AcSbOSe2 (P4/nmm)
functional: r2SCAN+rVV10
electron effective mass in the ab plane: 0.059 m0
effective electron mass in the c direction: 47 m0

AgLaSrSeS2 (Cmcm)
functional: r2SCAN+rVV10
me*[100]: 0.59 m0
effective electron mass in the c direction: 1.5 m0
electron mass parallel to the b-axis: 2.1 m0

Fe3BaTl2F12 (C2/m)
functional: r2SCAN+U
conduction-band effective mass at 22° from the normal to the (001) plane: 21 m0

PuLa2O6 (Immm)
functional: r2SCAN meta-GGA
me*[100]: 2.1 m0
electron mass parallel to the b-axis: 2.2 m0
effective electron mass in the c direction: 2.7 m0

TiCaN2 (Pna2_1)
functional: r2SCAN meta-GGA
effective electron mass in the c direction: 0.45 m0
me*[100]: 2.0 m0
electron mass parallel to the b-axis: 3.0 m0

NaAuO2 (Cmcm)
functional: r2SCAN meta-GGA
effective electron mass in the c direction: 0.47 m0
electron mass parallel to the b-axis: 0.82 m0
me*[100]: 3.2 m0

MgSb2Se4 (C2/m)
functional: r2SCAN+rVV10
electron mass parallel to the b-axis: 0.16 m0
me* at 19° from c: 0.28 m0
me* at 19° from the (100) plane normal: 0.77 m0

Ba2MgS3 (Pnma)
functional: r2SCAN+rVV10
electron mass parallel to the b-axis: 0.38 m0
me*[100]: 0.53 m0
effective electron mass in the c direction: 0.68 m0